Computed values

Formula & Symmetry & Functional & Remark & Mean electron mass [electron masses] \\
\hline
Ba₂SiO₂S₂ & P2₁/m & DFT (LDA) & - & 0.80 \\
RbSc₅Se₈ & C2/m & DFT (LDA) & doubtful & 0.63 \\
LiNbRhIn & F4̄3m & r²SCAN+SOC & doubtful & 0.32 \\
SrZn₂F₆ & P3̄1m & optB88-vdW & - & 0.52 \\
Ge₂ZrF₈ & C2/m & vdW-DF2 & doubtful: it relaxed to a cell whose proportions differ from the given one's by over 8% & 1.15 \\
AlVO4 & Cmcm & GAM & doubtful & 2.53 \\
BeHgZnTe₃ & Imm2 & DFT-r2SCAN & - & 0.11 \\
Pb₄SnSTe₄ & Cm & DFT (LDA) & doubtful & 0.11 \\
Au₂ZnSiSe₄ & Pmn2₁ & DFT-PBEsol & - & 0.24 \\
SrCa₃Zr₄O₁₂ & P4̄2m & DFT-r2SCAN & - & 0.83 \\
LiNbO3-type MgTiO3 & R3c & r²SCAN+D3(BJ) & - & 1.89 \\
CdZn₃Se₂Te₂ & R3m & HISS & - & 0.14 \\